{"compound": "glassy germanium-antimony-selenium (11 at.% Ge, 25 at.% Sb and 64 at.% Se)", "method": "r2SCAN+rVV10", "remark": "a learned potential made the glass", "mass per unit volume [g/cm^3]": 4.821, "Young modulus [GPa]": 17.1, "mean coordination number (MCN)": 2.55, "average bond distance [Å]": 2.537, "formation energy per atom (E_form) [eV/atom]": -0.190}
{"compound": "amorphous Hf87Zr13 oxide", "method": "r2SCAN+rVV10", "remark": "a learned potential made the glass", "mass per unit volume [g/cm^3]": 8.921, "Young modulus [GPa]": 149, "average cation coordination": 6.47, "average bond distance [Å]": 2.113, "formation energy per atom (E_form) [eV/atom]": -3.71}
{"compound": "glassy Ti-Bi-La-Te-O (cation ratio Ti:Bi:La:Te = 69:15:5:11)", "method": "r2SCAN with HSE06's shift", "remark": "a learned potential made the glass", "calculated Tauc-plot optical bandgap [eV]": 3.87, "refractive index at 633 nm": 2.352}
{"compound": "glassy Mg-doped In2O3 (10 cation % Mg)", "method": "r2SCAN with HSE06's shift", "remark": "a learned potential made the glass", "refractive index at 633 nm": 2.108}
{"compound": "glassy silicon-antimony-tellurium-sulfur (9 at.% Si, 60 at.% Sb, 7 at.% Te and 24 at.% S)", "method": "r2SCAN+rVV10", "remark": "a learned potential made the glass", "mass per unit volume [g/cm^3]": 5.008, "Young modulus [GPa]": 27.6, "mean coordination number (MCN)": 2.88, "average bond distance [Å]": 2.689, "formation energy per atom (E_form) [eV/atom]": -0.104}
{"compound": "amorphous Sb29Ge11Se60", "method": "r2SCAN+rVV10", "remark": "a learned potential made the glass", "mass per unit volume [g/cm^3]": 4.949, "Young modulus [GPa]": 18.9, "mean coordination number (MCN)": 2.57, "average bond distance [Å]": 2.562, "formation energy per atom (E_form) [eV/atom]": -0.187}
{"compound": "glassy gallium-germanium-tellurium (13 at.% Ga, 19 at.% Ge and 68 at.% Te)", "method": "r2SCAN+D3", "remark": "a learned potential made the glass", "formation energy per atom (ΔEf) [eV/atom]": -0.0564}
{"compound": "glassy La-Ti-Sr-O (cation ratio La:Ti:Sr = 62:26:12)", "method": "r2SCAN+rVV10", "remark": "a learned potential made the glass", "mass per unit volume [g/cm^3]": 5.516, "Young modulus [GPa]": 79.5, "average cation coordination": 6.31, "average bond distance [Å]": 2.373, "formation energy per atom (E_form) [eV/atom]": -3.58}
{"compound": "amorphous Ga26Ge12Se62", "method": "DFT-r2SCAN", "remark": "a learned potential made the glass", "static relative permittivity εr": 10.4}
{"compound": "amorphous Si93Al7 oxynitride with 35% N", "method": "r2SCAN+rVV10", "remark": "a learned potential made the glass", "mass per unit volume [g/cm^3]": 2.576, "Young modulus [GPa]": 124, "average cation coordination": 3.97, "average bond distance [Å]": 1.683, "formation energy per atom (E_form) [eV/atom]": -2.19}
{"compound": "glassy germanium-tellurium-sulfur (25 at.% Ge, 55 at.% Te and 20 at.% S)", "method": "r2SCAN with HSE06's shift", "remark": "a learned potential made the glass; this method failed a lab check: Tauc gap, between like materials", "calculated Tauc-plot optical bandgap [eV]": 0.762}
{"compound": "glassy Si42O5.8N52.2", "method": "DFT-r2SCAN", "remark": "a learned potential made the glass", "static relative permittivity εr": 8.12}